First-principles data

PBEsol run on Y2ScGaAlN5 (space group Cm) (remark: doubtful: the cell and its end members may not have kept one structure) finished: energy of mixing from Y2Sc2AlN5 and Y2Ga2AlN5 in the Cm structure = 24.82 meV/atom